With SevenNet-l3i5 (machine-learned potential), we obtain for HfNb2 [Fd-3m] a formation energy from the elements of 0.08 eV/atom.